Computed values

Formula  Symmetry  Case  Method  ΔE_sub [eV]
Ti5Nb3CN7  Cm  Ta substituting for Nb (site 2 of 2), 1 in 6  PBEsol  -0.01